{"compound": "Zn₂SSe", "space_group": "Cm", "system": "neutral vacancy on the S sublattice (V_{S}) (site 2 of 3), 36-atom cell", "method": "HISS", "computed largest energy gap near the Fermi level [eV]": 2.624, "computed energy gap between occupied and unoccupied states [eV]": 2.624}
{"compound": "PbPdTi", "space_group": "F4̄3m", "system": "neutral Ti on the Pd site (Ti_{Pd}), 24-atom cell", "method": "hybrid DFT (HSE06)", "remark": "doubtful: the moment doesn't fit the electron count, so bands are partly filled on this k-mesh", "computed energy gap between occupied and unoccupied states [eV]": 0.000, "M_tot per cell [μB]": 3.5, "maximum atom-resolved spin moment [μB]": 1.124}
{"compound": "BiGaO2S", "space_group": "P4mm", "system": "As substituting for S, 1 in 6", "method": "DFT (r2SCAN)", "computed largest energy gap near the Fermi level [eV]": 0.743, "computed energy gap between occupied and unoccupied states [eV]": 0.196}
{"compound": "CrNbTe₅", "space_group": "P2₁/m", "system": "(100) surface, 8.8 Å film", "method": "MS-B86bl", "density of states N(E) averaged over approximately E_F ± 0.2 eV [states/eV per atom]": 0.561, "spin polarization around the Fermi energy [%]": 54.74, "maximum atom-resolved spin moment [μB]": 2.730}
{"compound": "Rh₂Ta", "space_group": "P6₃/mmc", "system": "neutral vacancy on the Rh sublattice (V_{Rh}) (11-fold site), 36-atom cell, Rh-rich", "method": "hybrid DFT (HSE06)", "remark": "doubtful: it includes the strain energy of another functional's geometry", "formation energy [eV]": 1.54}
{"compound": "LiLa2O3H", "space_group": "Immm", "method": "hybrid DFT (HSE06)", "formation energy [eV/atom]": -2.65}
{"compound": "CsLiCu2Br4", "space_group": "I222", "method": "DFT (PBEsol)", "hole conductivity effective mass (directional harmonic mean) [m₀]": 1.504, "Voigt–Reuss–Hill shear modulus [GPa]": 4.11, "Young's modulus E in the Hill approximation [GPa]": 10.87, "Poisson's ratio (Voigt–Reuss–Hill average)": 0.321, "polycrystalline longitudinal elastic wave velocity v_l [km s⁻¹]": 1.992, "isotropic aggregate V_S [km s⁻¹]": 1.022}
{"compound": "WYN₃", "space_group": "Pm", "method": "hybrid DFT (HSE06)", "computed largest energy gap near the Fermi level [eV]": 1.914, "computed energy gap between occupied and unoccupied states [eV]": 1.914}
{"compound": "CrB₂", "space_group": "R3̄m", "method": "DFT (PBEsol)", "formation energy [eV/atom]": -0.46, "observed": "CrB2 (hexagonal, P6/mmm): formation enthalpy -125.5 kJ/mol (298 K)"}
{"compound": "tetragonal CoBa₂Si₂O₇", "method": "TASK", "computed largest energy gap near the Fermi level [eV]": 1.611, "computed energy gap between occupied and unoccupied states [eV]": 1.611}
{"compound": "Ag3NbS2Se2", "space_group": "Cmm2", "system": "Mo substituting for Nb, 1 in 4", "method": "hybrid DFT (HSE06)", "computed energy gap between occupied and unoccupied states [eV]": 1.143, "M_tot per cell [μB]": 1, "maximum atom-resolved spin moment [μB]": 0.830}
{"compound": "wolframite TaInO₄", "space_group": "P2/c", "system": "Zn incorporated on the Ta sublattice (Zn_{Ta}), 1 in 4", "method": "DFT (PBEsol)", "M_tot per cell [μB]": 3, "maximum atom-resolved spin moment [μB]": 0.597}
{"compound": "Li2AgAsS4", "space_group": "I-42m", "system": "(100) surface, 11.1 Å film", "method": "hybrid DFT (HSE06)", "surface energy γ [J/m^2]": 0.44}
{"compound": "Ga₆As₅Sb", "space_group": "Pmm2", "system": "neutral Sb on the As site (Sb_{As}) (site 2 of 3), 24-atom cell, from the pure elements", "method": "rMS-RPBEl", "remark": "doubtful: it includes the strain energy of another functional's geometry", "formation energy [eV]": 0.73}
{"compound": "Y2CS", "space_group": "R-3m", "system": "neutral Y vacancy, 28-atom cell, from the pure elements", "method": "vdW-DF3-opt2", "remark": "doubtful: it includes the strain energy of another functional's geometry", "formation energy [eV]": 7.13}
{"compound": "Ca₂SrTe₃", "space_group": "Immm", "system": "(010) surface, 9.6 Å film", "method": "optB88-vdW", "conduction band minimum below the vacuum level [eV]": 2.89}
{"compound": "Sn4GeTe5", "space_group": "I4", "system": "(110) surface, 13.9 Å film", "method": "hybrid DFT (HSE06)", "computed bandgap [eV]": 1.20}
{"compound": "RhIn5", "space_group": "I4/mcm", "method": "HSE12", "density of states N(E) averaged over approximately E_F ± 0.4 eV [states/eV per atom]": 0.345}
{"compound": "SrSeO₄", "space_group": "P2₁/c", "system": "(001) surface, 6.9 Å film", "method": "HSE12s", "computed smallest direct gap [eV]": 6.340}
{"compound": "Ni₂V₃", "space_group": "Fmmm", "method": "DFT (r2SCAN)", "c-axis length [Å]": 19.14, "theoretical density [g/cc]": 7.507, "average nearest-neighbor distance [Å]": 2.500, "average bond length from Ni to its 12 closest atoms [Å]": 2.551}
{"compound": "CoMn", "space_group": "Pm3̄m", "method": "DFT (r2SCAN)", "magnetization M [μB/atom]": 2.03}
{"compound": "PdNi₃Ti₄Hf₄", "space_group": "Pm", "method": "DFT (r2SCAN)", "density of states N(E) averaged over approximately E_F ± 0.4 eV [states/eV per atom]": 0.849, "energy of mixing ΔE_mix (reference states: HfTiNi and HfTiPd, both in space group Pnma) [meV/atom]": 3.481}
{"compound": "W₂P₃", "space_group": "C2/m", "system": "(100) surface, 10.4 Å film", "method": "r2SCAN+D3(BJ)-ATM+SOC", "surface energy γ [J/m^2]": 1.34}
{"compound": "SnAsTe₃", "space_group": "R3m", "system": "sheet, 3 layers", "method": "r2SCAN+rVV10", "average nearest-neighbor distance [Å]": 2.906, "thickness between the outermost atoms [Å]": 27.57, "average spacing between neighboring layers [Å]": 10.22}
{"compound": "CaSb2F12", "space_group": "P-1", "system": "sheet, 2 layers", "method": "r2SCAN+D3(BJ)", "conduction band minimum below the vacuum level [eV]": 5.24}
{"compound": "CoTi₅", "space_group": "P6₃/mmc", "system": "neutral vacancy on the Co sublattice (V_{Co}), 36-atom cell, Ti-rich", "method": "DFT (PBEsol)", "formation energy [eV]": 1.11}
{"compound": "SnSc₄SbTe₂", "space_group": "P2/m", "method": "PET-OMAD-S (machine-learned potential)", "Voigt–Reuss–Hill shear modulus [GPa]": 38.72, "Young's modulus E in the Hill approximation [GPa]": 97.69, "Poisson's ratio (Voigt–Reuss–Hill average)": 0.262}
{"compound": "GaPt₂Mg₄Ge", "system": "(11-20) film, about 11 Å thick (on the ordered crystal's own axes), with Hg for the outermost Mg", "method": "DFT (PBEsol)", "remark": "doubtful", "density of states N(E) averaged over approximately E_F ± 0.2 eV [states/eV per atom]": 0.345}
{"compound": "Al₅Co₄Nb", "space_group": "P4/mmm", "system": "(110) surface, 4.0 Å film", "method": "hybrid DFT (HSE06)", "computed bandgap [eV]": 0.00}
{"compound": "Bi₂Pt₂HfMg", "space_group": "I4̄2d", "method": "DFT (PBEsol)", "a-axis lattice constant [Å]": 6.450, "c-axis length [Å]": 12.93, "theoretical density [g/cc]": 12.48, "average nearest-neighbor distance [Å]": 2.768, "minimum nearest-neighbour distance [Å]": 2.726}
{"compound": "NbP₂", "space_group": "C2/m", "method": "PET-OMat-S (machine-learned potential)", "average volume per atom [Å³/atom]": 16.3}
{"compound": "AlNbTi", "space_group": "P6₃/mmc", "method": "MACE-MPA-0 (machine-learned potential)", "average volume per atom [Å³/atom]": 16.8}